compound  space group  system  measured  functional  remark  result
Hg4LaCd  P4/mmm, no. 123  keeping the Mg4LaCd lattice  -  r²SCAN  -  frequency of the lowest Γ-point optical mode (negative values denote imaginary frequencies) 27.80 cm-1
MgCu2SiSTe3  Cm  -  -  SCAN  doubtful: it includes the strain energy of another functional's geometry  formation enthalpy -0.41 eV per atom
Bi6S2Se2Te5  C2/m, no. 12  -  -  r2SCAN+D3(BJ)  -  mean Bi–neighbor distance (6 nearest neighbors) 3.042 Å
Pt3Ga  Fmmm, no. 69  -  -  HSE06  -  computed energy band gap 0.00 eV
Ta3V2CN4  P-6m2, no. 187  -  -  WC  -  density of states within about 0.2 eV of the Fermi energy 0.410 states/eV per atom
Cs2SiP2  Ibam, no. 72  -  -  LDA  -  formation enthalpy -0.63 eV per atom
zirconium(IV) telluride  R-3m, no. 166  -  -  r²SCAN  -  computed energy band gap 0.00 eV
IrAl6Si2  P-62m, no. 189  -  -  PBEsol  -  V/N 15.9 A^3/atom
TiNbGaAl  Pmmm, no. 47  (100)-plane biaxial strain: +2%  -  r²SCAN  without LO-TO splitting  highest Γ-point phonon frequency 326 cm-1
Ge2Bi2S5  R3m, no. 160  -  -  r2SCAN-L  doubtful: the gap is so narrow that the bands may be crossed or inverted  computed smallest direct gap 0.242 eV
Fe5Co3  R32, no. 155  -  -  PET-OMat-S (machine-learned potential)  -  frequency of the lowest Γ-point optical mode (negative values denote imaginary frequencies) 122.6 cm-1
spinel cadmium indium oxide  Fd-3m, no. 227  -  -  PBEsol  without LO-TO splitting  highest Γ-point phonon frequency 581 cm-1
Mo8FeW  P-1, no. 2  -  -  PET-OMat-S (machine-learned potential)  not the ground state  frequency of the lowest Γ-point optical mode (negative values denote imaginary frequencies) 131.4 cm-1
W3Cr  Pm-3n, no. 223  -  -  rMS-RPBEl  -  formation enthalpy 0.15 eV per atom
LuSnO2  C2/m, no. 12  -  -  HSE06  -  density of states within about 0.4 eV of the Fermi energy 0.115 states/eV per atom
FeIr4  R-3m, no. 166  -  -  OFR2  -  net spin moment 0.54 μ_B/atom
MgPt2Ni  Cmmm  +4.5% shear strain between [010] and [100]  -  HSE06  -  net spin moment 0.43 μ_B/atom
Ba2IrO6  Fm-3m, no. 225  -  -  MACE-MPA-0 (machine-learned potential)  -  isotropic aggregate VP 3.415 km s⁻¹; transverse acoustic velocity vT in polycrystalline form 1.599 km s⁻¹; elastic Debye temperature θD 211.6 K
ZnTlAlS4  I-4, no. 82  -  -  r²SCAN  doubtful  harmonic mean of the directional hole effective masses 0.481 m₀
MgLu3C  Pm-3m, no. 221  keeping the MgY3C lattice  -  vdW-DF-cx  -  density of states within about 0.2 eV of the Fermi energy 1.140 states/eV per atom
Ga5AlP3N3  P3m1, no. 156  -  -  PET-MAD-S 1.6 (machine-learned potential)  -  V/N 15.5 A^3/atom
Sr2LaFe3O9  P-3m1, no. 164  -  Sr2LaFe3O9 (phase not stated): ordered moment 2.8 μB (for Fe, Fe5+ site, charge-ordered state, approximate, neutron diffraction)  SOGGA  -  density of states within about 0.4 eV of the Fermi energy 0.321 states/eV per atom; electron spin polarization in an energy window around EF -50.33 %; maximum spin magnetic moment on a single atom 2.687 Bohr magnetons
CaNiSn  P4/nmm, no. 129  -  -  HSE06  -  V/N 22.7 A^3/atom
Sr2Ga2Al2TeS7  Cm  -  -  PET-OMAD-S (machine-learned potential)  -  V/N 23.9 A^3/atom
GaAlIn2NAs3  Pmm2, no. 25  -  -  r²SCAN  -  density of states within about 0.2 eV of the Fermi energy 0.024 states/eV per atom
Lu2AsBi  R-3m, no. 166  (0001)-plane biaxial strain: +1.2%  -  HISS  -  frequency of the lowest Γ-point optical mode (negative values denote imaginary frequencies) 82.56 cm-1
Cs2K2Mg4SbAs3  I4mm  -  -  HSE06  -  V/N 31.1 A^3/atom
Li2GeMoN4  I-4, no. 82  (001)-plane biaxial strain: +1%  -  PBEsol  -  energy relative to the unstrained structure 0.723 meV atom⁻¹; ⟨σ∥⟩ (tension positive) 0.974 GPa
K2MgH3F  Immm  +2% biaxial strain in the (001) plane, other dimensions held  -  LDA  -  energy relative to the unstrained structure 2.699 meV atom⁻¹; ⟨σ∥⟩ (tension positive) 1.692 GPa
RbCa2Cl5  Immm, no. 71  -  -  LDA  without LO-TO splitting  highest Γ-point phonon frequency 283 cm-1
MoWCo6  Cmmm  -  -  r²SCAN  doubtful  V/N 11.5 A^3/atom
KCd2InSe4  I-42m, no. 121  -  -  MACE-MPA-0 (machine-learned potential)  -  formation enthalpy -0.71 eV per atom